* cleavage of the Hf–O bond of the hafnium silicate cluster model HfF$_{3}$-OSi(OH)$_{3}$ by OH⁻ in water, 3 further explicit waters, etchant at 1 mol/L, hydrolysis: r2SCAN-D4/SMD//B3LYP-D4 (remark: this method missed its lab check; no saddle was found, so a constrained structure stands in for it; includes the metal's uptake of water; the metal may hold too few waters; forms with a further bridge, which can be much lower, were left out) Gibbs energy of the transition state relative to the separated reactants (Hf-O breaks, 25 °C) -88.0 kJ/mol
* aqueous-phase oxidation of the germanium–hydrogen bond of GeH(GeH$_{3}$)$_{2}$-H, a cluster representing germanium, by peroxyacetic acid, 3 further explicit waters, etchant at 1 mol/L, one-step oxidation: ωB97M-V/C-PCM//B3LYP-D4 (remark: this method missed its lab check; probably too high, as this functional overestimates saddles with a long O-O bond) Gibbs energy of the transition state relative to the separated reactants (Ge-O forms, H-O forms, Ge-H breaks, O-O breaks and 2 H transfers, 25 °C) 142.8 kJ/mol
* Ge–H bond oxidation in GeH(GeH$_{3}$)$_{2}$-H (germanium cluster model) by aqueous H$_{2}$O$_{2}$, 4 further explicit waters, etchant at 1 mol/L, one-step oxidation: ωB97M-V/C-PCM//B3LYP-D4 (remark: this method missed its lab check; probably too high, as this functional overestimates saddles with a long O-O bond) Gibbs energy of the transition state relative to the separated reactants (Ge-O forms, H-O forms, Ge-H breaks, O-O breaks and 3 H transfers, 25 °C) 165.5 kJ/mol
* oxidation of the Ge–Sn bond in the GeSn cluster model GeH$_{2}$(OH)-SnH$_{3}$ by H$_{2}$O$_{2}$ in aqueous solution, 3 further explicit waters, etchant at 1 mol/L, one-step oxidation: ωB97M-V/C-PCM//B3LYP-D4 (remark: this method missed its lab check; probably too high, as this functional overestimates saddles with a long O-O bond) Gibbs energy of the transition state relative to the separated reactants (Ge-O forms, Sn-O forms, Ge-Sn breaks, O-O breaks and 2 H transfers, 25 °C) 148.2 kJ/mol
* oxidation of the SiGe model compound Ge(SiH$_{3}$)$_{3}$–H at the Ge–H bond with HO$_{2}$⁻ in aqueous solution, 3 further explicit waters, etchant at 1 mol/L, one-step oxidation: ωB97M-V/SMD//B3LYP-D4 (remark: this method missed its lab check; probably too high, as this functional overestimates saddles with a long O-O bond) Gibbs energy of the transition state relative to the separated reactants (Ge-O forms, H-O forms, Ge-H breaks and O-O breaks, 25 °C) 126.4 kJ/mol
* the aqueous cleavage of the Ge-H bond of GeH(GeH3)2-H (a cluster model of germanium) by F⁻, no further explicit waters, etchant at 1 mol/L, direct path with no adduct: r2SCAN-D4/SMD//B3LYP-D4 (remark: this method missed its lab check; no saddle was found, so a constrained structure stands in for it; in ωB97M-V/SMD it lies below a neighboring minimum, so is no barrier from that side; with so few waters the separated reactants lie too high, so the etchant seems too reactive) Gibbs energy of the transition state relative to the separated reactants (Ge-F forms and Ge-H breaks, 25 °C) 107.8 kJ/mol
* Ge–Ge bond oxidation by H$_{2}$O$_{2}$ in water (GeH(SiH$_{3}$)$_{2}$-GeH$_{3}$ cluster model of SiGe), 3 further explicit waters, etchant at 1 mol/L, one-step oxidation: ωB97M-V/SMD//B3LYP-D4 (remark: this method missed its lab check; probably too high, as this functional overestimates saddles with a long O-O bond) Gibbs energy of the transition state relative to the separated reactants (2 Ge-O bonds form, Ge-Ge breaks, O-O breaks and 4 H transfers, 25 °C) 184.5 kJ/mol
* oxidation of the Ge–H bond in GeH$_{3}$-H by H$_{2}$O$_{2}$ in aqueous solution, 3 further explicit waters, etchant at 1 mol/L, one-step oxidation: ωB97M-V/SMD//B3LYP-D4 (remark: this method missed its lab check; probably too high, as this functional overestimates saddles with a long O-O bond) Gibbs energy of the transition state relative to the separated reactants (Ge-O forms, H-O forms, Ge-H breaks, O-O breaks and 4 H transfers, 25 °C) 170.2 kJ/mol
* the aqueous cleavage of the Sn-O bond of Sn(OH)3-OSn(OH)3 (a cluster model of SnO2) by OH⁻, 6 further explicit waters, etchant at 1 mol/L, hydrolysis: r2SCAN-D4/SMD//B3LYP-D4 (remark: this method missed its lab check; in ωB97M-V/SMD it lies below a neighboring minimum, so is no barrier from that side; includes the metal's uptake of water; the metal may hold too few waters; forms with a further bridge, which can be much lower, were left out) Gibbs energy of the transition state relative to the separated reactants (Sn-O breaks, 25 °C) -136.7 kJ/mol
* aqueous oxidation of the Si-H bond of Si(BH3⁻)(SiH3)(OH)-H (a cluster model of silicon with boron) by H2O2, 3 further explicit waters, etchant at 1 mol/L, one-step oxidation: ωB97M-V/C-PCM//B3LYP-D4 (remark: this method missed its lab check; probably too high, as this functional overestimates saddles with a long O-O bond) Gibbs energy of the transition state relative to the separated reactants (Si-O forms, H-O forms, Si-H breaks, O-O breaks and 4 H transfers, 25 °C) 138.9 kJ/mol
* aqueous oxidation of the Ge-Ge bond of GeH2(GeH3)-GeH3 (a cluster model of germanium) by H2O2 with H3O⁺, 3 further explicit waters, etchant at 1 mol/L, its parts already together, one-step oxidation: ωB97M-V/C-PCM//B3LYP-D4 (remark: this method missed its lab check; probably too high, as this functional overestimates saddles with a long O-O bond) Gibbs energy of the transition state relative to the separated reactants (2 Ge-O bonds form, Ge-Ge breaks, O-O breaks and H transfer, 25 °C) 143.4 kJ/mol
* aqueous cleavage of the Zn-O bond of Zn(OH)(H2O)2-OZn(OH)(H2O)2 (a cluster model of an oxide of In, Ga, Zn or Sn, such as IGZO or ITO) by acid hydrolysis with H3O⁺, 3 further explicit waters, etchant at 1 mol/L, hydrolysis: ωB97M-V/SMD//B3LYP-D4 (remark: this method missed its lab check; includes the metal's uptake of water; the metal may hold too few waters; forms with a further bridge, which can be much lower, were left out) Gibbs energy of the transition state relative to the separated reactants (Zn-O breaks, 25 °C) -18.5 kJ/mol, Gibbs energy of the product complex relative to the separated reactants (25 °C) -39.1 kJ/mol
* NbO(OH)2–ONbO(OH)2 + H3O⁺(aq) (Nb–O acid hydrolysis, Nb2O5 cluster model), reactants plus 3 explicit H2O, etchant conc. 1 M, hydrolysis route: ωB97M-V/C-PCM//B3LYP-D4 (remark: this method missed its lab check; in ωB97M-V/SMD it lies below a neighboring minimum, so is no barrier from that side; includes the metal's uptake of water; the metal may hold too few waters; forms with a further bridge, which can be much lower, were left out) Gibbs energy of the transition state relative to the separated reactants (Nb-O breaks, 25 °C) 45.5 kJ/mol
* Ge–H bond oxidation in GeH(GeH$_{3}$)$_{2}$-H (Ge cluster model) by aqueous HO$_{2}$⁻, 2 further explicit waters, etchant at 1 mol/L, one-step oxidation: ωB97M-V/SMD//B3LYP-D4 (remark: this method missed its lab check; probably too high, as this functional overestimates saddles with a long O-O bond) Gibbs energy of the transition state relative to the separated reactants (Ge-O forms, H-O forms, Ge-H breaks and O-O breaks, 25 °C) 140.9 kJ/mol
* aqueous cleavage of the Ga-O bond of Ga(OH)2(H2O)-OSi(OH)3 (a cluster model of a silicate of Ga) by water, 3 further explicit waters, in pure water, hydrolysis: PBE0-D3(BJ)/SMD//B3LYP-D4 (remark: this method missed its lab check; no saddle was found, so a constrained structure stands in for it; includes the metal's uptake of water; the metal may hold too few waters; forms with a further bridge, which can be much lower, were left out) Gibbs energy of the transition state relative to the separated reactants (Ga-O breaks, 25 °C) 9.1 kJ/mol
* the aqueous cleavage of the Si-Cl bond of Si(SiH3)3-Cl (a cluster model of silicon after a halogen's etch) by HF2⁻, 3 further explicit waters, etchant at 1 mol/L, direct path with no adduct: ωB97M-V/SMD//B3LYP-D4 (remark: this method missed its lab check; no saddle was found, so a constrained structure stands in for it) Gibbs energy of the transition state relative to the separated reactants (Si-F forms and Si-Cl breaks, 25 °C) 56.3 kJ/mol